- t-ZrO2 (112) slab in vacuum (P42/nmc, 8 cation layers), indexed on a 3.6 × 3.6 × 5.2 Å cell, with 1 NH3 taken up on each face per 37 Å² cell: r2SCAN+rVV10 (remark: not checked against measurements; it may have no barrier to the lower form; only metastable) surface stress along the cell's 5.08 Å edge (positive if tensile) -1.65 N/m, surface stress perpendicular to the cell's 5.08 Å edge (positive if tensile) 2.57 N/m, magnitude of the shear surface stress along the cell's 5.08 Å edge 0.52 N/m